{"compound": "amorphous In-Zn-O with In:Zn = 2:1", "system": "O atom (bonded to 3 In; 3.55 Å from the defect) at an O vacancy holding one H (charge -1; as H on metal; the missing O was bonded to 3 In; nearest metals In at 1.7 Å, In at 1.9 Å, In at 2.2 Å, In at 3.3 Å and In at 3.7 Å)", "method": "LAK on r2SCAN geometries", "remark": "such values missed their lab check; a learned potential made the glass; it may ionize in a larger cell; metals trap two of the electrons, and in HSE06 such forms are almost never as stable as charge +1", "C_Q(¹⁷O) [MHz]": 4.76}
{"compound": "amorphous mixed oxide of indium, gallium and zinc in the atomic proportions 1:4:1", "system": "O atom (bonded to 2 Ga and 2 Zn; 3.67 Å from the defect) at an O vacancy holding one H (charge +1; as H on metal; the missing O was bonded to 3 Ga and 1 Zn; nearest metals Ga at 1.8 Å, Ga at 2.0 Å, Ga at 2.4 Å, Zn at 2.6 Å and Ga at 3.6 Å)", "method": "HSE06 on r2SCAN geometries", "remark": "such values missed their lab check; a learned potential made the glass", "C_Q(¹⁷O) [MHz]": -2.23}
{"compound": "amorphous mixed oxide of indium, gallium and zinc in the atomic proportions 10:1:1", "system": "O atom (neighbours In at 2.05 Å (which has 6 O), In at 2.10 Å (5 O), In at 2.10 Å (5 O); 2.07 Å from the defect) at an O vacancy (charge +2; the missing O was bonded to 3 In; nearest metals In at 1.8 Å, In at 2.4 Å, In at 2.5 Å, In at 3.2 Å and In at 3.3 Å)", "method": "r²SCAN", "remark": "such values missed their lab check; a learned potential made the glass; the sign means little, as η is near 1", "C_Q(¹⁷O) [MHz]": 4.10, "EFG asymmetry parameter η": 0.82}
{"compound": "amorphous In-Ga-O with In:Ga = 2:1", "system": "O atom (bonded to 2 In and 1 Ga; 2.45 Å from the defect) (the lower in coupling of 2 such) at interstitial H (charge -1; as H on metal; nearest metals Ga at 1.6 Å, In at 2.1 Å, Ga at 3.0 Å, Ga at 3.1 Å and Ga at 3.4 Å)", "method": "LAK on r2SCAN geometries", "remark": "such values missed their lab check; a learned potential made the glass; usually not the lowest form at this charge", "C_Q(¹⁷O) [MHz]": 4.54}
{"compound": "amorphous Ga-Zn-O with Ga:Zn = 2:1", "system": "O atom (bonded to 2 Ga; to 2 Ga and 1 Zn without the defect; 1.68 Å from the defect) at interstitial H (charge +1; as a hydroxyl; nearest metals Ga at 2.3 Å, Ga at 2.4 Å, Ga at 2.6 Å, Ga at 3.3 Å and Ga at 3.3 Å)", "method": "HSE06 on r2SCAN geometries", "remark": "such values missed their lab check; a learned potential made the glass", "C_Q(¹⁷O) [MHz]": -5.17}
{"compound": "amorphous mixed oxide of indium, gallium and zinc in the atomic proportions 3:2:1", "system": "O atom (bonded to 2 In and 1 Ga; 3.41 Å from the defect) at an O vacancy (charge +2; the missing O was bonded to 1 In, 1 Ga and 1 Zn; nearest metals In at 2.2 Å, Ga at 2.5 Å, Zn at 2.7 Å, Zn at 2.7 Å and In at 3.5 Å)", "method": "r²SCAN", "remark": "such values missed their lab check; a learned potential made the glass", "C_Q(¹⁷O) [MHz]": 5.77, "EFG asymmetry parameter η": 0.43}
{"compound": "amorphous Ga-Zn-O with Ga:Zn = 1:5", "system": "O atom (bonded to 1 Ga and 3 Zn; 3.77 Å from the defect) at interstitial H (charge -1; as H on metal; nearest metals Zn at 1.5 Å, Zn at 2.0 Å, Zn at 2.7 Å, Zn at 2.8 Å and Zn at 3.0 Å)", "method": "LAK on r2SCAN geometries", "remark": "such values missed their lab check; a learned potential made the glass; usually not the lowest form at this charge; the sign means little, as η is near 1", "C_Q(¹⁷O) [MHz]": 3.08}
{"compound": "amorphous mixed oxide of indium, gallium and zinc in the atomic proportions 4:1:1", "system": "O atom (bonded to 3 In; 2.80 Å from the defect) at an O vacancy (charge 0; the missing O was bonded to 4 In; nearest metals In at 2.0 Å, In at 2.1 Å, In at 2.5 Å, In at 2.7 Å and Ga at 3.4 Å)", "method": "r²SCAN", "remark": "such values missed their lab check; a learned potential made the glass", "C_Q(¹⁷O) [MHz]": 5.19, "EFG asymmetry parameter η": 0.23}
{"compound": "amorphous In-Ga-Zn oxide (In:Ga:Zn = 5:1:6)", "system": "O atom (bonded to 1 In, 1 Ga and 1 Zn; 3.32 Å from the defect) at interstitial H (charge -1; as H on metal; nearest metals Zn at 1.6 Å, In at 2.6 Å, Zn at 2.7 Å, Ga at 3.1 Å and Zn at 3.1 Å)", "method": "r²SCAN", "remark": "such values missed their lab check; a learned potential made the glass; usually not the lowest form at this charge; includes a lasting rearrangement of the glass", "C_Q(¹⁷O) [MHz]": 4.90, "EFG asymmetry parameter η": 0.47}
{"compound": "amorphous Ga-Zn oxide (Ga:Zn = 5:1)", "system": "O atom (bonded to 3 Ga; to 2 Ga and 1 Zn without the defect; 2.50 Å from the defect) at interstitial H (charge -1; as H on metal; nearest metals Zn at 1.7 Å, Ga at 1.7 Å, Ga at 2.6 Å, Ga at 2.6 Å and Ga at 3.3 Å)", "method": "r²SCAN", "remark": "such values missed their lab check; a learned potential made the glass; usually not the lowest form at this charge; the sign means little, as η is near 1", "C_Q(¹⁷O) [MHz]": -3.57, "EFG asymmetry parameter η": 0.94}
{"compound": "amorphous Ga2O3", "system": "O atom (bonded to 3 Ga; 3.73 Å from the defect) at interstitial H (charge +1; as a hydroxyl; nearest metals Ga at 2.3 Å, Ga at 2.4 Å, Ga at 2.4 Å, Ga at 2.5 Å and Ga at 2.9 Å)", "method": "LAK on r2SCAN geometries", "remark": "such values missed their lab check; a learned potential made the glass", "C_Q(¹⁷O) [MHz]": 4.63}
{"compound": "amorphous mixed oxide of indium, gallium and zinc in the atomic proportions 1:3:6", "system": "O atom (bonded to 1 Ga and 2 Zn; 2.99 Å from the defect) at interstitial H (charge -1; as H on metal; nearest metals Zn at 1.7 Å, Ga at 1.7 Å, Zn at 2.5 Å, Zn at 2.9 Å and Zn at 3.1 Å)", "method": "LAK on r2SCAN geometries", "remark": "such values missed their lab check; a learned potential made the glass; usually not the lowest form at this charge", "C_Q(¹⁷O) [MHz]": 4.34}
{"compound": "amorphous Ga-Zn-O with Ga:Zn = 1:1", "system": "O atom (bonded to 2 Ga and 1 Zn; 2.66 Å from the defect) at an O vacancy holding two H (charge +2; as one H on metal and a hydroxyl; the missing O was bonded to 2 Ga and 1 Zn; nearest metals Ga at 1.7 Å, Ga at 1.9 Å, Zn at 2.3 Å, Zn at 2.7 Å and Ga at 3.4 Å)", "method": "r²SCAN", "remark": "such values missed their lab check; a learned potential made the glass", "C_Q(¹⁷O) [MHz]": 4.48, "EFG asymmetry parameter η": 0.67}
{"compound": "amorphous In-Ga-O with In:Ga = 1:5", "system": "O atom (bonded to 3 Ga at 1.87 to 2.15 Å), defect-free, melt-quenched sample 7", "method": "LAK on r2SCAN geometries", "remark": "such values missed their lab check; a learned potential made the glass", "C_Q(¹⁷O) [MHz]": 2.90}
{"compound": "amorphous mixed oxide of indium, gallium and zinc in the atomic proportions 1:1:4", "system": "O atom (bonded to 1 In and 3 Zn at 1.98 to 2.12 Å), defect-free, melt-quenched sample 5", "method": "LAK on r2SCAN geometries", "remark": "such values missed their lab check; a learned potential made the glass", "C_Q(¹⁷O) [MHz]": -1.91}
{"compound": "amorphous In-Zn-O with In:Zn = 5:1", "system": "O atom (bonded to 4 In; 2.88 Å from the defect) at an O vacancy holding one H (charge +1; as H on metal; the missing O was bonded to 4 In; nearest metals In at 2.0 Å, In at 2.4 Å, In at 2.5 Å, In at 2.7 Å and Zn at 3.1 Å)", "method": "LAK on r2SCAN geometries", "remark": "such values missed their lab check; a learned potential made the glass; the sign means little, as η is near 1", "C_Q(¹⁷O) [MHz]": 2.54}
{"compound": "amorphous-phase InGaZnO4", "system": "O atom (bonded to 1 In, 1 Ga and 2 Zn; 2.92 Å from the defect) at an O vacancy holding one H (charge -1; as H on metal; the missing O was bonded to 1 In, 2 Ga and 1 Zn; nearest metals Ga at 1.5 Å, Zn at 1.7 Å, In at 2.4 Å, Ga at 2.5 Å and Ga at 2.9 Å)", "method": "r²SCAN", "remark": "such values missed their lab check; a learned potential made the glass; it may ionize in a larger cell; metals trap two of the electrons, and in HSE06 such forms are almost never as stable as charge +1; the sign means little, as η is near 1", "C_Q(¹⁷O) [MHz]": -2.17, "EFG asymmetry parameter η": 0.95}
{"compound": "amorphous mixed oxide of indium, gallium and zinc in the atomic proportions 2:1:3", "system": "O atom (bonded to 2 In, 1 Ga and 1 Zn; 3.38 Å from the defect) at an O vacancy holding one H (charge +1; as H on metal; the missing O was bonded to 1 In and 2 Zn; nearest metals Zn at 1.8 Å, In at 2.0 Å, Zn at 2.6 Å, Zn at 3.4 Å and Zn at 3.4 Å)", "method": "LAK on r2SCAN geometries", "remark": "such values missed their lab check; a learned potential made the glass; the sign means little, as η is near 1", "C_Q(¹⁷O) [MHz]": -1.79}
{"compound": "amorphous In-Zn oxide (In:Zn = 1:2)", "system": "O atom (bonded to 2 In and 2 Zn; 3.45 Å from the defect) at interstitial H (charge +1; as a hydroxyl; nearest metals Zn at 2.2 Å, Zn at 2.5 Å, In at 2.6 Å, In at 2.6 Å and In at 2.8 Å)", "method": "HSE06 on r2SCAN geometries", "remark": "such values missed their lab check; a learned potential made the glass", "C_Q(¹⁷O) [MHz]": 2.95}
{"compound": "amorphous In-Ga-Zn oxide (In:Ga:Zn = 2:1:1)", "system": "O atom (bonded to 3 In and 1 Ga at 1.89 to 2.48 Å), defect-free, quenched sample 8", "method": "r2SCAN with semicore states", "remark": "such values missed their lab check; a learned potential made the glass", "C_Q(¹⁷O) [MHz]": -3.71}
{"compound": "amorphous mixed oxide of indium, gallium and zinc in the atomic proportions 3:1:1", "system": "O atom (bonded to 2 In and 1 Ga at 1.92 to 2.17 Å), defect-free, melt-quenched sample 5", "method": "r2SCAN with semicore states", "remark": "such values missed their lab check; a learned potential made the glass", "C_Q(¹⁷O) [MHz]": 5.99}
{"compound": "amorphous In-Ga-O with In:Ga = 1:1", "system": "O atom (bonded to 3 Ga at 1.84 to 1.94 Å), defect-free, melt-quenched sample 5", "method": "LAK on r2SCAN geometries", "remark": "such values missed their lab check; a learned potential made the glass", "C_Q(¹⁷O) [MHz]": 5.47}
{"compound": "amorphous In-Zn-O with In:Zn = 1:3", "system": "O atom (bonded to 2 In and 2 Zn; 3.38 Å from the defect) at an O vacancy (charge +2; the missing O was bonded to 3 In and 1 Zn; nearest metals In at 2.0 Å, Zn at 2.3 Å, In at 2.4 Å, In at 2.7 Å and In at 3.5 Å)", "method": "LAK on r2SCAN geometries", "remark": "such values missed their lab check; a learned potential made the glass; includes a lasting rearrangement of the glass", "C_Q(¹⁷O) [MHz]": 3.07}
{"compound": "amorphous mixed oxide of indium, gallium and zinc in the atomic proportions 2:3:1", "system": "O atom (bonded to 2 In, 1 Ga and 1 Zn; 2.83 Å from the defect) at interstitial H (charge -1; as H on metal; nearest metals Ga at 1.5 Å, Ga at 2.5 Å, Ga at 2.7 Å, In at 2.9 Å and In at 3.2 Å)", "method": "LAK on r2SCAN geometries", "remark": "such values missed their lab check; a learned potential made the glass; usually not the lowest form at this charge", "C_Q(¹⁷O) [MHz]": 2.15}